Simulation summary

When monoclinic RuGdGe2 (P2_1/m, no. 11) is calculated with PBEsol, the mean distance from the Gd site to its 15 nearest neighbours is 3.285 Å.